Compound & Space group & Case & Theory & Remark & Result \\
\hline
the reaction Ru(C2H5)(Cp)* → Ru(C2H5)* + (Cp)* on Ru(10-15) & - & - & RPBE//rev-vdW-DF2 & this method puts whole depositions too far uphill & reaction energy (each species adsorbed separately) -0.43 eV \\
zinc-blende GaAs & F-43m & molybdenum interstitial (Mo_i), neutral, defect concentration 1 × 10²⁰ cm⁻³ & r2SCAN + T-matrix and Boltzmann transport & this method missed its lab check & lattice thermal conductivity at 300 K (with only the defect's force-constant change, as if it had no mass) 23.1 W/(m K) \\
amorphous indium-zinc oxide (1:3 In:Zn) & - & O atom (bonded to 1 In and 3 Zn; 3.84 Å from the defect) at interstitial H (charge -1; as a hydroxyl; nearest metals Zn at 2.2 Å, Zn at 2.4 Å, Zn at 2.4 Å, Zn at 2.4 Å and Zn at 2.4 Å) & DFT-r2SCAN & not checked against measurements; a learned potential made the glass; it may ionize in a larger cell; metals trap two of the electrons, and in HSE06 such forms are almost never as stable as charge +1; without the cell's charged background, about 0.2 eV higher per unit of positive charge; with the core hole its sign may differ & initial-state O 1s binding-energy shift (relative to its element's mean in the defect-free film) 0.43 eV; initial-state O 1s binding-energy shift (relative to the same atom without the defect) 0.01 eV \\
solid Zn(tBu)2 & - & Pnma molecular crystal, 4 f.u. per primitive cell & r2SCAN+rVV10//rev-vdW-DF2 & the same calculation in rev-vdW-DF2 missed its lab check on differences between like compounds; melting and decomposition are ignored; a very soft mode may overstate the entropy and pressure & log10 of the vapor pressure in Pa (-25 °C) -1.2; log10 of the vapor pressure in Pa (25 °C) 1.6; log10 of the vapor pressure in Pa (75 °C) 3.5; sublimation temperature at a vapor pressure of 1 Torr 311 K \\
amorphous In-Ga-Zn oxide (In:Ga:Zn = 3:1:1) & - & In atom (with a share of the trapped electrons; neighbours O at 2.10, 2.16, 2.16, 2.18 and 2.52 Å; nearest metal Ga at 3.19 Å; 2.14 Å from the defect) at an O vacancy (charge 0; the missing O was bonded to 3 In and 1 Ga; nearest metals In at 2.1 Å, In at 2.1 Å, Ga at 2.2 Å, In at 2.4 Å and In at 2.6 Å) & HSE06 on r2SCAN geometries & such values missed their lab check, which had only other elements; a learned potential made the glass; it may ionize in a larger cell & quadrupole coupling C_Q of ¹¹⁵In -181 MHz; field-gradient asymmetry η 0.71 \\
S-site CN substitutional in a freestanding trigonal-prismatic (2H) WS2 monolayer & - & - & dielectric-dependent range-separated hybrid r2SCAN & - & most stable charge with Fermi level in mid gap 0.00 e; highest stable charge 1 e; lowest stable charge -1 e \\
amorphous Si3N4 with 4.3 NH2 and 4.3 NH per nm² & - & surface N atom (bonded to 3 Si; 3.2 Å below the surface's top heavy atom) & PBEsol ΔSCF on r2SCAN+rVV10 geometries & its lab check passed, but had no case like this; one small patch, and a learned potential made the glass; the surface is metastable, as it has a lower form & core-level N 1s binding energy (from the vacuum level, calibrated to one measured line) 400.62 eV \\
wurtzite Al0.67Sc0.33N alloyed with Y at 8.33% of the cation sites & - & (0001) film, -3% biaxial strain, one Al28Sc16Y4N48 SQS & DFT (LDA) & the same calculation in HSE06 missed its lab check & computed band gap (counting any defect levels) 3.08 eV \\
Si22C22O33H66 model of organosilicate glass (SiCOH) with a methyl-to-silicon ratio of 1 & - & reaction Si-CH3 + NH3 → Si-NH2 + CH4 of one molecule with one Si-CH3 bond, attack on Si bonded to 3 O and 1 C, cleaving one typical 1.83 Å bond to C that carries 3 H and 1 Si, at 110°, 111° and 111° to that bond & r2SCAN+rVV10 & this method missed its lab check on reaction energies; the glass is a bond-switching model; the molecule splits at another bond first & free energy of reaction (each gas at 1 bar, with the by-product removed to the gas, 25 °C) -0.69 eV; free energy of reaction (each gas at 1 bar, with the by-product removed to the gas, 400 °C) -0.66 eV; free energy of reaction (each gas at 1 bar, with the by-product removed to the gas, 900 °C) -0.62 eV \\
bare monoclinic HfO2(-111) & - & Cl atom (bonded to Hf of the surface) of the adsorbed product of the step HfCl4 → HfCl3* + Cl*, coverage 0.76 per nm² & r2SCAN ΔSCF on r2SCAN+rVV10 geometries & not checked against measurements; the product may have lower forms & core-level Cl 2p3/2 binding-energy shift (relative to Cl bonded to Hf in gaseous HfCl4) -3.54 eV; initial-state part of the Cl 2p3/2 shift (relative to Cl bonded to Hf in gaseous HfCl4) -2.31 eV; final-state (screening) part of the Cl 2p3/2 shift (relative to Cl bonded to Hf in gaseous HfCl4) -1.23 eV \\
amorphous In-Ga-Zn oxide (In:Ga:Zn = 4:1:1) & - & O atom (bonded to 1 In, 1 Ga and 1 Zn at 1.79 to 2.06 Å), defect-free, quenched sample 1 & r2SCAN with semicore states & such values missed their lab check; a learned potential made the glass & quadrupole coupling C_Q of ¹⁷O 3.86 MHz \\
W in place of one Si atom 0.6 Å below the Si-terminated hexagonal MoSi2(10-11) surface & - & - & rev-vdW-DF2 & - & height of W above the clean surface's top atoms -0.36 Å; displacement of W from the lattice site 0.23 Å; distance from W to the nearest Si 2.58 Å; distance from W to the nearest Mo 2.63 Å; Bader charge of W 0.21 e; largest displacement of a host atom 0.12 Å \\